rhodium silicide [#62], diffusion of interstitial phosphorus, stable configuration: substitutional P on the Si sublattice plus the ejected Si atom by r2SCAN+rVV10 on rescaled r2SCAN geometries (remark: not checked against measurements; the lowest interstitial has a host atom off its site, which may take a high barrier to reach; in the undisturbed crystal it would dissolve less, bind to vacancies more strongly and perhaps move faster; one hop wasn't confirmed by a DFT saddle, so a barrier may be higher; reaching this path from the most stable site may cost more) => activation energy for migration along [010] neglecting zero-point energy 1.04 eV, E$_{m}$ along [010] (incl. r2SCAN ZPE) 1.03 eV